Calculated properties

Crystal & Space group & System & Method & Remark & Result \\
\hline
δ-YH$_2$ & Fm$\bar{3}$m, #225 & DFT-r2SCAN optimised crystal structure & r2SCAN + Boltzmann transport with a constant mean free path & this method missed its lab check & ordinary low-field Hall coefficient R$_H$ at 295 K (negative for electrons) 0.128 ×10⁻¹⁰ m³/C \\
Sc2Ni2Sn & P4/mbm & r2SCAN structure & r2SCAN + SOC + Boltzmann transport with a constant mean free path & the same calculation in r2SCAN missed its lab check; the mean Hall coefficient's sign depends on the scattering that is assumed; so anisotropic that a polycrystal's value can lie far from the mean & normal Hall coefficient at 295 K (low field along a, negative for n-type conduction) -0.322 ×10⁻¹⁰ m³/C; ordinary weak-field Hall coefficient at 295 K with the field along the c axis (negative for electron-like carriers) -5.31 ×10⁻¹⁰ m³/C; direction-averaged ordinary low-field Hall coefficient R$_H$ at 295 K (negative for electrons) -1.99 ×10⁻¹⁰ m³/C \\